CsCl-type calcium oxide by PBEsol -> me* 0.58 m_e [lab value: CaO (phase not stated): electron mass = 0.5 m_e (700 K, Hall mobility)]
Ga2In3P5 in I-4m2 by PBEsol -> me* 0.07 m_e